Computed values

1. Li₃DySb₂ in P3̄m1, #164, Sbᵢ defect, in the growth regime where the defect forms most readily: r2SCAN with HSE06 band edges (remark: further charges may be stable) formation energy with Fermi level at valence band top (charge 0) 3.47 eV, formation energy with Fermi level at valence band top (charge -1) 3.48 eV